DFT results

Task: estimate the ωB97M-V/SMD//B3LYP-D4 result for the aqueous oxidation of the Si-Si bond of Si(OH)3-SiH3 (a cluster model of silicon) by H2O2 (2 further explicit waters, etchant at 1 mol/L, multistep oxidation) (remark: this method missed its lab check).
Answer: Gibbs energy of activation at 25 °C taken as the largest increase from the reactants or any preceding minimum 94.8 kJ/mol, log10(k$_{Eyring}$/s⁻¹) per bond at 25 °C with 1 mol/L etchant -3.8 and log_10 of the per-bond second-order Eyring rate constant (M⁻¹ s⁻¹) at 25 °C in the dilute limit -3.8

Q: What does ωB97M-V/C-PCM//B3LYP-D4 give for the aqueous cleavage of the Sn-O bond of Sn(CH3)(OH)2-OSn(OH)2CH3 (a cluster model of a tin-oxo resist) by two HF (3 further explicit waters, etchant at 1 mol/L, its parts already together, a path on which the metal first binds the new group) (remark: this method missed its lab check; the metal has fewer neighbors than in many solids, so may react far more easily than its film; the metal may hold too few waters; ωB97M-V's barriers on metals are below measured ones; forms with a further bridge, which can be much lower, were left out)?
A: The Gibbs energy of activation at 25 °C taken as the largest increase from the reactants or any preceding minimum is 46.0 kJ/mol and the log10 of the per-bond transition state theory rate in s⁻¹ at 25 °C with 1 M preformed etchant complex is 4.7.

Task: estimate the r2SCAN-D4/SMD//B3LYP-D4 result for the aqueous cleavage of the In-O bond of InF2(H2O)-OIn(OH)2(H2O) (a cluster model of In2O3) by acid hydrolysis with H3O⁺ (3 further explicit waters, etchant at 1 mol/L, hydrolysis) (remark: this method missed its lab check; the metal has fewer neighbors than in many solids, so may react far more easily than its film; the metal may hold too few waters; ωB97M-V's barriers on metals are below measured ones; forms with a further bridge, which can be much lower, were left out).
Answer: Gibbs energy of activation at 25 °C taken as the largest increase from the reactants or any preceding minimum 48.0 kJ/mol and log10(k$_{Eyring}$/s⁻¹) per bond at 25 °C with 1 mol/L etchant 4.4

Q: What does r2SCAN-D4/SMD//B3LYP-D4 give for the aqueous Si–Ge oxidation reaction between H$_2$O$_2$ and the Si(GeH$_3$)$_3$–GeH$_3$ molecular cluster model of SiGe (3 further explicit waters, etchant at 1 mol/L, multistep oxidation) (remark: this method missed its lab check; ωB97M-V's barriers for Ge and SiGe are far above those from measured etch rates)?
A: The Gibbs energy of activation at 25 °C taken as the largest increase from the reactants or any preceding minimum is 101.3 kJ/mol and the log10(k$_{Eyring}$/s⁻¹) per bond at 25 °C with 1 mol/L etchant is -5.0.

Q: What does LC-ωPBE-D3(BJ)/SMD//B3LYP-D4 give for the attack of aqueous F⁻ that breaks the Si–Si bond of the SiGe cluster model Si(GeH$_3$)(SiH$_3$)(OH)-SiH$_3$ (3 further explicit waters, etchant at 1 mol/L, associative path) (remark: this method missed its lab check)?
A: The Gibbs energy of activation at 25 °C taken as the largest increase from the reactants or any preceding minimum is 89.8 kJ/mol and the log10(k$_{Eyring}$/s⁻¹) per bond at 25 °C with 1 mol/L etchant is -2.9.

Task: estimate the ωB97M-V/SMD//B3LYP-D4 result for the aqueous cleavage of the Ge-H bond of Ge(GeH3)F2-H (a cluster model of germanium) by HF2⁻ (3 further explicit waters, etchant at 1 mol/L, an alternative to the lowest path found, associative path) (remark: this method missed its lab check; rough, as a constrained structure stands in for a saddle; ωB97M-V's barriers for Ge and SiGe are far above those from measured etch rates).
Answer: Gibbs energy of activation at 25 °C taken as the largest increase from the reactants or any preceding minimum 117.7 kJ/mol

Q: What does r2SCAN-D4/SMD//B3LYP-D4 give for ethylenediamine-assisted hydrolysis of the Si–O bond in Si(OH)$_3$-OSi(OH)$_3$ (SiO$_2$ cluster model) in aqueous solution (3 further explicit waters, etchant at 1 mol/L, associative path) (remark: this method missed its lab check)?
A: The Gibbs energy of activation at 25 °C taken as the largest increase from the reactants or any preceding minimum is 49.2 kJ/mol and the log10(k$_{Eyring}$/s⁻¹) per bond at 25 °C with 1 mol/L etchant is 4.2.

Task: estimate the PBE0-D3(BJ)/SMD//B3LYP-D4 result for the aqueous oxidation of the Si-Ge bond of Si(OSiH3)3-GeH3 (a cluster model of SiGe under its native oxide) by HO2⁻ (3 further explicit waters, etchant at 1 mol/L, multistep oxidation) (remark: this method missed its lab check; ωB97M-V's barriers for Ge and SiGe are far above those from measured etch rates).
Answer: Gibbs energy of activation at 25 °C taken as the largest increase from the reactants or any preceding minimum 37.0 kJ/mol and log10(k$_{Eyring}$/s⁻¹) per bond at 25 °C with 1 mol/L etchant 6.3